amorphous In-Ga-Zn-O (In:Ga:Zn = 4:2:3), O atom (of a hydroxyl; neighbours Ga at 1.95 Å (which has 3 O), Zn at 2.26 Å (4 O), In at 2.35 Å (5 O); H at 1.022 Å; 1.02 Å from the defect) at interstitial H (charge -1; as a hydroxyl; nearest metals Zn at 2.3 Å, Ga at 2.3 Å, Zn at 2.6 Å, Zn at 2.7 Å and In at 2.7 Å) by r²SCAN (remark: such values missed their lab check; a learned potential made the glass; metals trap two of the electrons, and in HSE06 such forms are almost never as stable as charge +1) => ¹⁷O quadrupole coupling constant (C_Q) -2.46 MHz, quadrupole asymmetry parameter η 0.35
InGaZnO4 quenched into the amorphous state at 3 K ps⁻¹, O atom (bonded to 2 Ga and 1 Zn; 3.13 Å from the defect) at an O vacancy (charge +2; the missing O was bonded to 1 In, 1 Ga and 2 Zn; nearest metals Zn at 2.1 Å, In at 2.2 Å, Zn at 2.3 Å, Ga at 2.6 Å and Ga at 3.6 Å) by r²SCAN (remark: such values missed their lab check; a learned potential made the glass; includes a lasting rearrangement of the glass) => ¹⁷O quadrupole coupling constant (C_Q) 6.26 MHz, quadrupole asymmetry parameter η 0.41
amorphous In-Ga-Zn-O (In:Ga:Zn = 3:1:2), O atom (bonded to 2 In and 2 Ga at 1.91 to 2.28 Å), quenched sample no. 2, free of defects by r²SCAN (remark: such values missed their lab check; a learned potential made the glass) => ¹⁷O quadrupole coupling constant (C_Q) -2.60 MHz, quadrupole asymmetry parameter η 0.39
amorphous In-Ga-Zn oxide (In:Ga:Zn = 2:1:1), O atom (bonded to 1 In and 2 Ga; 2.92 Å from the defect) at interstitial H (charge -1; as H on metal; nearest metals Zn at 1.6 Å, In at 2.1 Å, Ga at 2.7 Å, Zn at 2.8 Å and In at 3.2 Å) by r²SCAN (remark: such values missed their lab check; a learned potential made the glass; usually not the lowest form at this charge) => ¹⁷O quadrupole coupling constant (C_Q) 5.67 MHz, quadrupole asymmetry parameter η 0.42
amorphous In-Ga-Zn-O (In:Ga:Zn = 1:1:2), O atom (bonded to 2 In, 1 Ga and 1 Zn; to 2 In and 1 Ga without the defect; 3.85 Å from the defect) at interstitial H (charge +1; as a hydroxyl; nearest metals Zn at 2.3 Å, Ga at 2.4 Å, Ga at 2.7 Å, Zn at 2.9 Å and Zn at 3.1 Å) by LAK on r²SCAN geometries (remark: such values missed their lab check; a learned potential made the glass; includes a lasting rearrangement of the glass) => ¹⁷O quadrupole coupling constant (C_Q) 2.32 MHz
amorphous In-Ga-Zn-O (In:Ga:Zn = 5:1:3), O atom (bonded to 3 In; 3.66 Å from the defect) at an O vacancy holding one H (charge -1; as H on metal; the missing O was bonded to 3 In and 1 Zn; nearest metals In at 1.9 Å, Zn at 2.3 Å, In at 2.3 Å, In at 2.5 Å and In at 3.7 Å) by LAK on r²SCAN geometries (remark: such values missed their lab check; a learned potential made the glass; it may ionize in a larger cell; metals trap two of the electrons, and in HSE06 such forms are almost never as stable as charge +1) => ¹⁷O quadrupole coupling constant (C_Q) 5.59 MHz
amorphous In-Ga-Zn-O (In:Ga:Zn = 1:3:2), O atom (bonded to 2 In and 1 Ga at 1.82 to 2.09 Å), quenched sample no. 3, free of defects by r²SCAN with semicore states (remark: such values missed their lab check; a learned potential made the glass) => ¹⁷O quadrupole coupling constant (C_Q) 4.29 MHz
a-In-Ga-O (cation ratio In:Ga = 1:2), O atom (bonded to 2 In and 2 Ga; to 1 In and 2 Ga without the defect; 3.17 Å from the defect) at an O vacancy holding one H (charge -1; as H on metal; the missing O was bonded to 4 Ga; nearest metals Ga at 1.7 Å, Ga at 2.0 Å, Ga at 2.2 Å, Ga at 2.2 Å and Ga at 3.3 Å) by LAK on r²SCAN geometries (remark: such values missed their lab check; a learned potential made the glass; it may ionize in a larger cell; metals trap two of the electrons, and in HSE06 such forms are almost never as stable as charge +1) => ¹⁷O quadrupole coupling constant (C_Q) 4.05 MHz
amorphous In-Ga-Zn-O (In:Ga:Zn = 1:1:4), O atom (bonded to 1 Ga and 3 Zn at 1.83 to 2.12 Å), quenched sample no. 2, free of defects by r²SCAN (remark: such values missed their lab check; a learned potential made the glass) => ¹⁷O quadrupole coupling constant (C_Q) -3.19 MHz, quadrupole asymmetry parameter η 0.62
a-Ga2O3, O atom (neighbours Ga at 1.81 Å (which has 4 O), Ga at 1.96 Å (5 O), Ga at 2.07 Å (4 O); 2.69 Å from the defect) at interstitial H (charge -1; as H on metal; nearest metals Ga at 1.5 Å, Ga at 2.9 Å, Ga at 2.9 Å, Ga at 3.0 Å and Ga at 3.3 Å) by HSE06 on r²SCAN geometries (remark: such values missed their lab check; a learned potential made the glass; usually not the lowest form at this charge) => ¹⁷O quadrupole coupling constant (C_Q) -6.07 MHz, quadrupole asymmetry parameter η 0.81
amorphous In-Ga-Zn-O (In:Ga:Zn = 2:3:1), O atom (bonded to 1 In and 2 Ga; 3.41 Å from the defect) at interstitial H (charge -1; as a hydroxyl; nearest metals Ga at 2.5 Å, Ga at 2.7 Å, In at 2.8 Å, In at 3.0 Å and Ga at 3.2 Å) by HSE06 on r²SCAN geometries (remark: such values missed their lab check; a learned potential made the glass; it may ionize in a larger cell; metals trap two of the electrons, and in HSE06 such forms are almost never as stable as charge +1) => ¹⁷O quadrupole coupling constant (C_Q) 4.65 MHz
a-Ga-Zn-O (cation ratio Ga:Zn = 1:2), O atom (bonded to 2 Ga and 2 Zn; 2.89 Å from the defect) at interstitial H (charge -1; as H on metal; nearest metals Ga at 1.6 Å, Zn at 1.8 Å, Zn at 2.8 Å, Ga at 2.9 Å and Ga at 2.9 Å) by r²SCAN (remark: such values missed their lab check; a learned potential made the glass; usually not the lowest form at this charge) => ¹⁷O quadrupole coupling constant (C_Q) 3.31 MHz, quadrupole asymmetry parameter η 0.20
amorphous In-Ga-Zn-O (In:Ga:Zn = 3:1:1), O atom (bonded to 1 In and 2 Ga at 1.84 to 2.22 Å), quenched sample no. 2, free of defects by r²SCAN with semicore states (remark: such values missed their lab check; a learned potential made the glass) => ¹⁷O quadrupole coupling constant (C_Q) 3.35 MHz
amorphous In-Zn oxide (In:Zn = 1:5), O atom (bonded to 1 In and 3 Zn; 3.91 Å from the defect) at interstitial H (charge +1; as a hydroxyl; nearest metals Zn at 2.5 Å, Zn at 2.5 Å, Zn at 2.5 Å, Zn at 2.6 Å and Zn at 2.7 Å) by LAK on r²SCAN geometries (remark: such values missed their lab check; a learned potential made the glass) => ¹⁷O quadrupole coupling constant (C_Q) 2.59 MHz
amorphous In-Ga-Zn oxide (In:Ga:Zn = 4:1:1), O atom (bonded to 3 In and 1 Ga; to 2 In and 1 Ga without the defect; 3.00 Å from the defect) at an O vacancy holding two H (charge +2; as one H on metal and a hydroxyl; the missing O was bonded to 4 In; nearest metals In at 2.1 Å, In at 2.2 Å, In at 2.3 Å, In at 2.7 Å and In at 3.6 Å) by HSE06 on r²SCAN geometries (remark: such values missed their lab check; a learned potential made the glass; includes a lasting rearrangement of the glass) => ¹⁷O quadrupole coupling constant (C_Q) 4.25 MHz
amorphous In-Ga-Zn-O (In:Ga:Zn = 1:2:1), O atom (bonded to 1 In and 2 Ga; 3.61 Å from the defect) at interstitial H (charge +1; as a hydroxyl; nearest metals Ga at 2.4 Å, Zn at 2.7 Å, In at 2.7 Å, Ga at 2.8 Å and In at 3.0 Å) by r²SCAN (remark: such values missed their lab check; a learned potential made the glass) => ¹⁷O quadrupole coupling constant (C_Q) 5.93 MHz, quadrupole asymmetry parameter η 0.65
a-In-Zn-O (cation ratio In:Zn = 5:1), O atom (bonded to 3 In at 2.05 to 2.14 Å), quenched sample no. 2, free of defects by LAK on r²SCAN geometries (remark: such values missed their lab check; a learned potential made the glass) => ¹⁷O quadrupole coupling constant (C_Q) 4.62 MHz
amorphous In-Ga-Zn-O (In:Ga:Zn = 2:1:2), O atom (bonded to 1 In and 2 Zn; to 1 In and 3 Zn without the defect; 2.87 Å from the defect) at interstitial H (charge -1; as H on metal; nearest metals Zn at 1.6 Å, In at 2.1 Å, Zn at 2.5 Å, Ga at 2.5 Å and Zn at 3.2 Å) by r²SCAN (remark: such values missed their lab check; a learned potential made the glass; usually not the lowest form at this charge; includes a lasting rearrangement of the glass; the sign means little, as η is near 1) => ¹⁷O quadrupole coupling constant (C_Q) -2.79 MHz, quadrupole asymmetry parameter η 0.90
a-In-Ga-O (cation ratio In:Ga = 3:1), O atom (bonded to 2 In and 1 Ga; 3.25 Å from the defect) at an O vacancy (charge 0; the missing O was bonded to 3 In; nearest metals In at 1.8 Å, In at 2.2 Å, In at 2.3 Å, In at 2.8 Å and Ga at 3.8 Å) by LAK on r²SCAN geometries (remark: such values missed their lab check; a learned potential made the glass) => ¹⁷O quadrupole coupling constant (C_Q) 5.30 MHz
a-In-Ga-O (cation ratio In:Ga = 1:1), O atom (bonded to 2 In and 1 Ga; 2.80 Å from the defect) at an O vacancy holding one H (charge -1; as H on metal; the missing O was bonded to 1 In and 2 Ga; nearest metals Ga at 1.9 Å, Ga at 2.1 Å, In at 2.2 Å, In at 3.5 Å and Ga at 3.7 Å) by HSE06 on r²SCAN geometries (remark: such values missed their lab check; a learned potential made the glass; metals trap two of the electrons, and in HSE06 such forms are almost never as stable as charge +1) => ¹⁷O quadrupole coupling constant (C_Q) 5.57 MHz
amorphous In-Ga-Zn-O (In:Ga:Zn = 5:1:6), O atom (bonded to 1 In and 3 Zn; 3.25 Å from the defect) at an O vacancy (charge +2; the missing O was bonded to 2 In and 2 Zn; nearest metals In at 2.5 Å, Zn at 2.6 Å, Zn at 2.6 Å, Zn at 2.6 Å and In at 2.7 Å) by HSE06 on r²SCAN geometries (remark: such values missed their lab check; a learned potential made the glass) => ¹⁷O quadrupole coupling constant (C_Q) 3.51 MHz